Simulation summary

Task: estimate the r2SCAN result for a film of ZrNi on germanium(110).
Answer: interface energy 0.18 J/m²

Q: What does r²SCAN with HSE06's opening give for amorphous SiO$_2$/largely crystalline HfO$_2$ with a mixed oxide layer of 75% Y and 25% P (remark: a learned potential made the glass)?
A: The calculated slab gap is 5.026 eV.

Task: estimate the r²SCAN+rVV10 with HSE06 band edges result for copper(001) on Hf-terminated strontium hafnate (101).
Answer: electron barrier 2.45 eV

Q: What does r2SCAN give for a crystalline W$_3$TiC$_4$ gate electrode on amorphous alumina (remark: a learned potential made the glass; this method failed its lab check)?
A: The effective work function is 4.067 eV.

Q: What does r2SCAN give for NiSi(212)/Si(001) interface with Pt substituted for Ni (0.56×10¹⁴/cm²) (remark: an idealized interface; this method failed its lab check)?
A: The shift of the electron barrier (doped less clean) is 0.00 eV.

Task: estimate the r²SCAN+rVV10 with HSE06 band edges result for the F$\bar{4}$3m boron nitride (110)/F$\bar{4}$3m aluminum phosphide (110) heterojunction.
Answer: valence offset (film less substrate) -1.57 eV and conduction offset (film less substrate) 1.95 eV

Q: What does r2SCAN give for a film of magnesium on cadmium sulfide (10$\bar{1}$0)?
A: The interface energy is -1.64 J/m².

Task: estimate the r²SCAN+rVV10 result for P4$_2$/mnm zinc fluoride (110) on an Imma Ca$_3$GeO(001) substrate.
Answer: work of separation 1.55 J/m², shortest distance across 2.28 Å and interface dipole 2.15 eV

Task: estimate the a dielectric-dependent hybrid+SOC result for LaLuO3/BaZrO3 on LaLuO3(001).
Answer: hole barrier from the first layer into the second 0.581 eV, calculated first layer's gap 6.562 eV and calculated second layer's gap 5.211 eV

Q: What does r²SCAN+rVV10 give for Pm$\bar{3}$m HoMg(100) on a Pnna GeAsSe(001) substrate?
A: The shortest distance across is 2.64 Å and the interface dipole is -2.24 eV.

Q: What does r²SCAN+rVV10 with HSE06 band edges give for the R$\bar{3}$m NaHoS$_2$(0001)/P4$_2$/mnm magnesium fluoride (110) heterojunction (remark: 4f levels left out)?
A: The valence offset (film less substrate) is 7.59 eV and the conduction offset (film less substrate) is 1.07 eV.

Q: What does r²SCAN with HSE06 band edges give for YPd3 on c-BN(001) (remark: this method failed its lab check)?
A: The electron barrier is 4.34 eV and the hole barrier is 1.44 eV.

Q: What does r²SCAN+rVV10 give for Pca2$_1$ zirconia(110) on a Fm$\bar{3}$m gold(110) substrate (remark: an idealized interface; this method failed its lab check)?
A: The inverse interface capacitance with relaxed ions is 1.8 m²/F and the added equivalent oxide thickness with relaxed ions is 0.6 Å.

Q: What does r2SCAN give for interfacial indium impurity on silicon lattice sites, NiSi$_2$(001) on Si(001) (1.69×10¹⁴/cm²) (remark: an idealized interface; this method failed its lab check)?
A: The electron barrier is 0.17 eV and the hole barrier is 0.61 eV.

Q: What does r²SCAN+rVV10 give for P$\bar{3}$m1 tantalum hemicarbide (01$\bar{1}$1) on a Fdd2 Ba$_3$P$_4$(110) substrate (remark: this method failed a lab check: work of separation)?
A: The work of separation is 1.93 J/m².

Task: estimate the r²SCAN+rVV10 result for Fdd2 gold(III) oxide (010) on a Cmc2$_1$ Gd$_3$GaO$_6$(110) substrate.
Answer: work of separation 1.97 J/m², shortest distance across 1.98 Å and interface dipole 1.64 eV

Q: What does r²SCAN+rVV10 give for P$\bar{6}$2m palladium silicide (11$\bar{2}$1) on a Pnma platinum silicide (011) substrate?
A: The work of separation is 2.39 J/m², the shortest distance across is 2.35 Å and the contact potential is 0.07 eV.

Task: estimate the dielectric-dependent PBE0 result for an amorphous La$_{0.8}$Ta$_{0.2}$O$_{1.7}$ gate dielectric on silicon (remark: a learned potential made the glass; this method failed its lab check).
Answer: calculated insulator gap 5.488 eV

Q: What does r²SCAN+rVV10 give for Fm$\bar{3}$m praseodymium dihydride (111) on a P6$_3$/mmc Ti$_2$AlC(0001) substrate?
A: The work of separation is 2.51 J/m², the shortest distance across is 2.03 Å and the contact potential is -2.06 eV.

Task: estimate the r2SCAN result for Pt3In on ZnS(110).
Answer: interface energy 1.02 J/m²

Task: estimate the r²SCAN+rVV10 result for Pnma SRO(010) on a Fm$\bar{3}$m yttrium monoselenide (100) substrate.
Answer: work of separation 4.76 J/m², shortest distance across 2.14 Å and contact potential 2.27 eV

Q: What does r²SCAN+rVV10 give for Cmc2$_1$ tungsten diphosphide (010) on an I$\bar{4}$2m silver zinc tin sulfide (103) substrate (remark: this method failed a lab check: work of separation)?
A: The work of separation is 0.94 J/m².

Q: What does HSE06+SOC give for the Ga0.875In0.125N/gallium nitride interface grown on Ga0.875In0.125N(0001) (remark: this method failed a lab check: barrier for holes)?
A: The hole barrier from the first layer into the second is 0.060 eV.

Q: What does r2SCAN give for largely disordered Tc3Zr on amorphous HfO2 with 7 O/nm² between them (remark: a learned potential made the glass)?
A: The work function of the parted electrode is 4.832 eV.

Task: estimate the r²SCAN+rVV10 result for Sn(100) on TiSi-ended Ti5Si3(10−11) (Mn5Si3 structure).
Answer: work of separation 2.16 J/m², work of adhesion (at most twice the metal's surface energy) 1.19 J/m², contact angle 0 degrees and spacing 1.47 Å

Q: What does r²SCAN+rVV10 with HSE06 band edges give for Pmc21 InGaN2(010) [wurtzite (10-10)] on Pna21 ZnSiN2(010)?
A: The valence offset (film less substrate) is 0.22 eV and the conduction offset (film less substrate) is -3.07 eV.

Task: estimate the r2SCAN result for Ag in Ru.
Answer: slope of the stacking-fault energy -42.247 mJ/m² per at.%, stacking-fault energy of the pure metal 702.062 mJ/m² and volume added per dissolved atom 3.072 Å³

Task: estimate the r²SCAN+rVV10 result for Imm2 copper germanium telluride (010) on a Pnma scandium aluminate (001) substrate.
Answer: shortest distance across 1.98 Å and interface dipole 0.27 eV

Task: estimate the r²SCAN+rVV10 result for Pm$\bar{3}$m Pd$_3$Sn(100) on a Pnnm tetraindium triselenide (010) substrate (remark: this method failed a lab check: work of separation).
Answer: work of separation 1.33 J/m²

Task: estimate the HSE06 result for As in place of Si at the interface of TiSi(111) on Si(001) (1.12×10¹⁴ per cm²) (remark: an idealized interface; the same calculation in r2SCAN failed its lab check).
Answer: segregation energy (from the interior of Si) -0.95 eV, segregation energy (from the interior of TiSi) -0.63 eV, partition energy (inside TiSi less inside Si) -0.32 eV and shift of the electron barrier (doped less clean) -0.02 eV

Task: estimate the r²SCAN with HSE06 band edges result for AuCr on amorphous SiO2 (remark: a learned potential made the glass; doubtful).
Answer: hole barrier 4.911 eV

Q: What does dielectric-dependent PBE0 give for an amorphous Ti$_{0.1}$Hf$_{0.9}$O$_2$ gate dielectric on SiGe$_3$ (remark: a learned potential made the glass; this method failed its lab check)?
A: The calculated insulator gap is 5.822 eV.